Calculated properties

At the ωB97M-V/SMD//B3LYP-D4 level, the aqueous cleavage of the Si-N bond of Si(OSi(OH)3)(OH)2-NHSiH3 (a cluster model of nitride with silica on it) by HF2⁻ (3 additional explicit water molecules, 1 M etchant, associative mechanism) (remark: this method missed its lab check) shows an electronic energy of the product complex relative to the separated reactants of -118.0 kJ/mol.

According to ωB97M-V/SMD//B3LYP-D4, the H₃PO₄-induced splitting of the Si–N bond in a water-solvated silicon nitride cluster (Si(NH₂)₂F-NHSiH₃) (2 additional explicit water molecules, 1 M etchant, associative mechanism) (remark: this method missed its lab check) has an electronic energy of the product complex relative to the separated reactants of -166.0 kJ/mol.

According to ωB97M-V/SMD//B3LYP-D4, the Si(NH₂)₂F-N(SiH₃)₂ + H₃O⁺ acid hydrolysis reaction in water (Si–N cleavage, silicon nitride cluster model) (3 additional explicit water molecules, 1 M etchant, associative mechanism) (remark: this method missed its lab check) has an electronic energy of the product complex relative to the separated reactants of -184.5 kJ/mol.

According to ωB97M-V/SMD//B3LYP-D4, the bond-cleaving attack of HF, accompanied by AcOH, on the Si–N bond of the Si3N4 cluster model Si(NH₂)₃-N(SiH₃)₂ in water (explicit solvation by 3 extra waters, 1 molar etchant in preassociated form, associative channel) (remark: this method missed its lab check) has an electronic energy of the product complex relative to the separated reactants of -184.1 kJ/mol.

According to ωB97M-V/SMD//B3LYP-D4, the aqueous cleavage of the Si-O bond of Si(OH)3-OSn(OH)3 (a cluster model of a silicate of Sn) by F⁻ (3 further explicit waters, etchant at 1 mol/L, associative path) (remark: this method missed its lab check; includes the metal's uptake of water; the metal may hold too few waters; forms with a further bridge, which can be much lower, were left out) has an electronic energy of the product complex relative to the separated reactants of -127.4 kJ/mol.

According to ωB97M-V/SMD//B3LYP-D4, the hydrolysis of the Si–O bond of Si(OSiH₃)(CH₃)₂-OSiH₃ (a low-k organosilicate cluster model) in aqueous solution (microsolvated by 3 additional waters, in pure water, associative channel) (remark: this method missed its lab check) has an electronic energy of the product complex relative to the separated reactants of -19.7 kJ/mol.

At the ωB97M-V/SMD//B3LYP-D4 level, the aqueous cleavage of the V-O bond of VO(OH)2-OVO(OH)2 (a cluster model of V2O5) by HF with H3O⁺ (3 further explicit waters, etchant at 1 mol/L, its parts already together, a path on which the metal first binds the new group) (remark: this method missed its lab check; includes the metal's uptake of water; the metal may hold too few waters; forms with a further bridge, which can be much lower, were left out) shows an electronic energy of the product complex relative to the separated reactants of -56.8 kJ/mol.

At the ωB97M-V/SMD//B3LYP-D4 level, the aqueous cleavage of the Si-Si bond of SiH2(OH)-SiH2PH2 (a cluster model of phosphorus-doped silicon) by OH⁻ (3 additional explicit water molecules, 1 M etchant, associative mechanism) (remark: this method missed its lab check) shows an electronic energy of the product complex relative to the separated reactants of -168.5 kJ/mol.